Computed values

nickel (Ni) (Fm-3m); PBE; bulk modulus B: 196 GPa; vs expt.: bulk modulus = 183 GPa (polycrystal, 293 K)
Cs4GaVAs4 (I222); PET-OMat-S (machine-learned potential); bulk modulus B: 15 GPa
Li2Pb (Fd-3m); PBE; bulk modulus B: 25 GPa
Sn3SSeTe (P3m1); PBEsol; bulk modulus B: 54 GPa